First-principles data

With r2SCAN+U, we obtain for CrF₃ [Im3̄] a K0 of 50 GPa. Measurements on CrF3 (R-3c) find a bulk modulus of 29.2 GPa. With r²SCAN, we obtain for UIr₂AlSi [P4/nmm] an atomic volume of 17.2 A^3/atom. Calculations on ZrTi4Zn2 [I4/mmm] with r²SCAN yield a total magnetic moment per atom of 0.00 μ_B/atom. Calculations on Li₂Cr₂O₇ [C2] with r2SCAN+rVV10 yield a volumetric mass density of 2.87 g/cc, a signed distance to the hull of all other phases (positive above) of 22 meV per atom and a cohesive energy per atom of 4.77 eV per atom. Calculations on TiRuO₄ [I4₁/a] (transition: Néel) with r2SCAN+U fit to orders yield a MFA antiferromagnetic transition temperature T_N by energy-mapping analysis of 536 K, a Curie-Weiss temperature from energy mapping of -690 K, a spin-wave bandwidth from exchange constants fitted to magnetic orderings of 148 meV and a spin-wave velocity vsw from exchange constants fitted to different magnetic orders of 38.1 km s⁻¹. With r²SCAN, we obtain for MgZr3Os2 [P4/mmm] a K0 of 137 GPa. Calculations on Fe2(SO4)2(OH)·H2O [P1] with r2SCAN+U yield an atomic volume of 10.4 A^3/atom. Calculations on CeCo₂P₂ [P4/nmm] with r²SCAN (remark: the magnetic order is undecided) yield a total magnetic moment per atom of 0.00 μ_B/atom.